With DFT-r2SCAN, we obtain for Ru diffusion in Mo (bulk) (remark: this method missed its lab check) a migration energy of the Ru–vacancy pair on Mo sites of 1.24 eV.